First-principles data

## rutile germanium oxide, arsenic-silicon pair (As$_{Ge}$–Si$_{Ge}$), charge 0, spin 1/2, about C2v symmetry, nucleus: Ge with 6 O at 1.87 to 1.92 Å, 2.93 Å from the atom with the most spin
DD-PBE0 on HSE06 geometries results
remark: this charge is never the stable one; the sign means little, as η is near 1
e²qQ/h of ⁷³Ge: 17.9 MHz